compound	case	method	remark	result
TiN(111) with a full layer of O in the places of the next N, and H on one O in three, carrying the product of O-H* + MoOF<sub>4</sub> → O-MoOF<sub>3</sub>* + HF	H2 adsorbed, in-plane cell area 0.93 nm²	r2SCAN+rVV10	-	change in the cell's dipole moment on adsorption (positive if its positive end points outward) 0.03 e Å; change in work function on adsorption -0.06 eV; zero-point correction to the adsorption energy 0.05 eV; harmonic entropy of adsorption (250 °C, 1 bar) -59 J/(mol K)
methylated amorphous SiO2 (a model of SiOCH), with 2.8 Si-CH3 and 1.4 OH per nm², carrying the product of O-H* + Mo(NMe2)4 → O-Mo(NMe2)3* + HNMe2	reaction Mo(NMe2)3* + H2 → MoH(NMe2)2* + HNMe2, surface cell area 1.45 nm², p = 10 Pa	transition-state theory on optB88-vdW//r2SCAN+rVV10	not checked against measurements; one patch of a glass that a learned potential made; the reference surface isn't in its lowest form; the reference surface relaxed to a lower form; the slab may have a lower form	log10 of the reaction probability per collision (250 °C) -13.7
Cu(111) (clean surface)	HfCl4 adsorbed on a full inhibitor layer of phenol (bound by phenol → C6H5O* + ½ H2; 4.7 per nm²), less one molecule per cell,, surface cell area 1.48 nm², p = 10 Pa	transition-state theory on optB88-vdW//r2SCAN+rVV10	not checked against measurements; the inhibitors move aside, over an unknown barrier; with estimated vibrations	log10 of the equilibrium fractional coverage by the intact molecule, ignoring reactions (250 °C) -7.0
bare Cu(111) compared with amorphous HfO<sub>2</sub> with 6.7 F per nm²	initial uptake of (cyclopentadienyl)tris(dimethylamido)hafnium with no inhibitor, partial pressure of the precursor: 10 Pa	transition-state theory on optB88-vdW//r2SCAN+rVV10 (no better than guessing on published processes)	r2SCAN+rVV10 missed its lab check on sticking probabilities; first steps on ideal surfaces, not a film's selectivity; one patch of a glass that a learned potential made; the slab has a lower form; this approach missed its lab check on selectivity; uptake on Cu(111) may be too high; uptake on fluorinated HfO2 may be too high	log10 of the uptake rate on Cu(111) over that on fluorinated HfO2 (150 °C) -0.1; log10 of the uptake rate on Cu(111) over that on fluorinated HfO2 (250 °C) -0.7
amorphous Si<sub>3</sub>N<sub>4</sub> film surface with NH<sub>2</sub> and NH site densities of 4.3 and 4.3 nm⁻², respectively	reaction [C2H5S2]* + Ru(tmm)(CO)3 → [C2H5S2]Ru(tmm)(CO)2* + CO (Ru(tmm)(CO)3 = tricarbonyl(trimethylenemethane)ruthenium) at a full inhibitor layer of 1,2-ethanedithiol (bound by ethanedithiol + NH2* → C2H5S2* + NH3; 3.4 per nm²), less one molecule per cell,, surface cell area 1.16 nm², p = 10 Pa	transition-state theory on HSE06-D3(BJ)//r2SCAN+rVV10	not checked against measurements; an unconfirmed saddle; its edge-sharing tetrahedra may be unusually reactive; one patch of a glass that a learned potential made; the reference layer relaxed to a lower form; the slab has a lower form; with estimated vibrations	log10 of the reverse rate constant in s⁻¹ (250 °C) 3.4; log10 of the reaction probability per collision (250 °C) -16.0
W(110) (clean surface)	reaction [C4H9S]* + SiH3(NiPr2) → NiPr2* + [C4H9S]SiH3 (SiH3(NiPr2) = (diisopropylamino)silane) at a full inhibitor layer of butanethiol (bound by BuSH → C4H9S* + ½ H2; 6.1 per nm²), less one molecule per cell,, surface cell area 1.48 nm², p = 10 Pa	transition-state theory on r2SCAN+rVV10	not checked against measurements; from a constrained structure, not a true saddle; the reference layer relaxed to a lower form; with estimated vibrations	log10 of the prefactor of the reaction from the adsorbed state in s⁻¹ (250 °C) 12.0; log10 of the rate constant of the reaction from the adsorbed state in s⁻¹ (250 °C) -15.4
amorphous HfO<sub>2</sub> surface with an OH density of 6.7 nm⁻²	tetrakis(dimethylamido)hafnium adsorbed on a full inhibitor layer of butyl(dimethylamino)dimethylsilane (bound by SiMe2(nBu)(NMe2) + H* → SiC6H15* + C2H7N; 2.5 per nm²), surface cell area 1.19 nm², p = 10 Pa	transition-state theory on optB88-vdW//r2SCAN+rVV10	not checked against measurements; one patch of a glass that a learned potential made; with estimated vibrations	log10 of the equilibrium fractional coverage by the intact molecule, ignoring reactions (250 °C) -5.7
OH-terminated hexagonal La<sub>2</sub>O<sub>3</sub>(0001) at a coverage of 10.0 OH nm⁻²	reaction [C6H6N]* + MoCl5 → Cl* + [C6H6N]MoCl4 at a full inhibitor layer of aniline (bound by aniline + OH* → C6H6N* + H2O; 3.3 per nm²), less one molecule per cell,, surface cell area 1.20 nm², p = 10 Pa	transition-state theory on rev-vdW-DF2//r2SCAN+rVV10	not checked against measurements; in the adsorbed product the ligand only bridges to the surface; the adsorbed precursor is ionized, so this holds only at about one per cell; the slab has a lower form; the surface has many forms, and lower ones may exist; with estimated vibrations	log10 of the net rate per site in s⁻¹, ignoring competing reactions (250 °C) 4.1; log10 of the net rate per site in s⁻¹, ignoring competing reactions (400 °C) 3.9; log10 of the net rate per site in s⁻¹, ignoring competing reactions (550 °C) 3.3
Ru(0001) (clean surface)	dimethylbis(methylcyclopentadienyl)hafnium adsorbed, in-plane cell area 1.57 nm²	r2SCAN+rVV10	the adsorbed molecule has a nearly broken bond	molecular adsorption energy (negative if bound) -3.03 eV
Rh(111) (clean surface)	MoOCl4 adsorbed, in-plane cell area 0.99 nm²	r2SCAN+rVV10	a lower, reacted state exists; r2SCAN+rVV10's magnetism here may be an artefact	change in the cell's dipole moment on adsorption (positive if its positive end points outward) -0.16 e Å; change in work function on adsorption 0.28 eV; zero-point correction to the adsorption energy -0.01 eV; harmonic entropy of adsorption (250 °C, 1 bar) -176 J/(mol K)